Calculated properties

YScAl₄N₆ in Pm, +2.4% strain applied along the [001] axis by PBEsol -> conduction-band effective mass 0.33 m_e
VCuTe2 in P21/m, spins parallel by HSE06 -> highest spin magnetic moment among all atomic sites 2.184 Bohr magnetons
GaInS₂ in R3̄m by PBEsol -> formation energy -0.45 eV per atom
perovskite LuGaO3 in Pnma by r2SCAN -> theoretical density 9.044 g cm⁻³, ⟨dNN⟩ 2.022 angstrom, unit-cell parameter a 5.514 angstrom, length of lattice vector b 7.507 angstrom, unit cell dimension c 5.193 angstrom, shortest Ga nearest-neighbor distance 1.979 angstrom [measured: LuGaO3 (phase not stated): density = 8.8 g/cm³]
CaSiCl6 in Fm-3m by LDA -> formation energy -1.65 eV per atom
La₂NiFeSi₄ in Amm2 by r2SCAN -> volume per atom 18.3 Å³/atom
MgTi₂O₄ in Fd3̄m by PBEsol (remark: doubtful) -> volume per atom 10.7 Å³/atom
HgCdSTe in R3m, constrained to the HgZnSTe lattice by r2SCAN -> ⟨dNN⟩ 2.535 angstrom, average distance from the Cd site to its first coordination shell 2.454 angstrom
TiNb₂Si₂ in P4/mbm by PET-OMat-S (machine-learned potential) -> Voigt–Reuss–Hill shear modulus 111.4 GPa, E_VRH 275.4 GPa, C11 314.3 GPa, C12 95.33 GPa, C13 113.0 GPa, C33 293.8 GPa
MoIrSi in Pnma by r2SCAN -> formation energy -0.54 eV per atom
Ba4CuO5 in I4/m by PBEsol -> formation energy -1.99 eV per atom
CdZrF6 in P-31c by TM -> theoretical electronic band gap 5.97 eV